DFT results

## monoclinic ordered Ge₀.₈Si₀.₂ (Cm), phosphorus atom occupying a silicon lattice site (site 2 of 2), 1 in 6
r²SCAN results
substitution energy: 0.68 eV

## CuCd2InS4 (I-42m), (100) surface, 8.5 Å film
HSE06 results
theoretical E_gap: 1.96 eV

## (010)-oriented orthorhombic PtAu₄Ag surface (Cmc2₁), 14.8 Å film
r²SCAN results
work function φ: 5.04 eV

## Cd2ZnS2Se (R3), P substituting for Se (next to 4 Cd), 1 in 4
PET-MAD-S 1.6+D3(BJ) (machine-learned potential) results
substitution energy: 2.07 eV

## (110)-oriented tetragonal Nb₃W₂Mo surface (P4mm), 6.8 Å film
PBEsol results
work function φ: 4.69 eV

## tetragonal MoPd₆Zn (P4/mmm), neutral molybdenum vacancy defect, 32-atom cell, from the pure elements
WC results
remark: doubtful: it includes the strain energy of another functional's geometry
defect formation energy: 1.68 eV

## monoclinic ZnAl₃ (C2/m), indium atom occupying a zinc lattice site, 1 in 9
r²SCAN results
substitution energy: 0.52 eV

## trigonal Ta₂Nb₂W₇Mo (P3m1), neutral niobium vacancy defect (14-fold site), 36-atom cell, from the pure elements
PET-OMat-S (machine-learned potential) results
defect formation energy: 4.21 eV

## trigonal Au₂Ag₇ (P-31m)
r²SCAN results
unit cell dimension a: 5.024 Å
lattice parameter c: 7.131 Å

## ScZrBi, thin (001)-oriented layer, about 8 Å thick (on the ordered crystal's own axes), with Hf for the outermost Sc
optB88-vdW results
density of electronic states g(E) within roughly 0.2 eV on either side of the Fermi level: 1.074 states/eV per atom

## hexagonal titanium monosulfide (P-6m2), copper atom occupying a titanium lattice site, 1 in 18
GFN1-xTB (tight binding) results
density of electronic states g(E) within roughly 0.4 eV on either side of the Fermi level: 2.404 states/eV per atom

## tetragonal La₄AlIn₃O₄ (I4mm)
N12 results
E_f: -2.04 eV per atom

## monoclinic ordered Al₀.₅In₀.₅Br₃ (C2)
HSE06+D3 results
theoretical E_gap: 4.03 eV

## orthorhombic RbKAgP (Amm2), sodium atom occupying a rubidium lattice site, 1 in 8
TASK results
theoretical widest DOS gap near the Fermi level EF: 2.020 eV
theoretical E_gap (HOMO-LUMO): 2.020 eV

## tetragonal Ca₂IrPd₃Sn₄ (P-4m2)
PBEsol results
density of electronic states g(E) within roughly 0.4 eV on either side of the Fermi level: 0.454 states/eV per atom

## hexagonal Zr₅Pb₃ (P6₃/mcm), titanium atom occupying a zirconium lattice site (8-fold site), 1 in 20
SG4 results
density of electronic states g(E) within roughly 0.4 eV on either side of the Fermi level: 0.746 states/eV per atom